parallel bilayer of MgBr2 midway between AbC AbC and AbC BcA stacking, sites lettered from the bottom, anions in capitals / rev-vdW-DF2 (remark: not checked against measurements; sensitive to the choice of valence shells) / energy relative to AbC AbC stacking 11.95 meV per unit cell / interlayer spacing between the facing atomic planes 3.367 Å
amorphous gallium-zinc oxide (2:1 Ga:Zn), 11 O atoms (those within 4 Å of the defect) at interstitial H (charge -1; as H on metal; nearest metals Ga at 1.6 Å, Zn at 1.9 Å, Ga at 3.0 Å, Ga at 3.3 Å and Ga at 3.6 Å) / r2SCAN (remark: not checked against measurements; a learned potential made the glass; usually not the lowest form at this charge; includes a lasting rearrangement of the glass; without the cell's charged background, about 0.2 eV higher per unit of positive charge) / mean initial-state O 1s binding-energy shift (relative to the same atoms without the defect) -0.01 eV
gaseous SOBr, name: bromooxosulfur / binary-encounter-Bethe (BEB) theory on G0W0 levels//ωB97X-D3(BJ) (remark: this method missed its lab check) / peak total electron-impact ionization cross section 8.75 Å²
MgO, Ti–vacancy complex (TiMg–VO), charge -1, spin 3/2, about C4v symmetry, nucleus: O with 5 Mg at 2.07 to 2.09 Å and 1 Ti at 2.36 Å, 2.36 Å from the atom with the most spin / HSE06 / isotropic ¹⁷O hyperfine coupling a 0.58 MHz / axial ¹⁷O hyperfine coupling b (A∥ = a + 2b) 0.15 MHz / quadrupole coupling eQVzz/h of ¹⁷O -0.14 MHz / field-gradient asymmetry η 0.00 / net spin on the atom (in its Voronoi cell) 0.022 electrons